Ti2PbSrO6 (Imm2, No. 44); PBE+U; me*: 0.87 m0
ScGa2N3 (P63mc, No. 186); LDA; me*: 0.21 m0
monoclinic CsHSO4, biaxially strained by -1.5% in the (100) plane; PBE; me*: 0.51 m0
SnZnO2 (P21/m); rVV10 (remark: doubtful); me*: 0.48 m0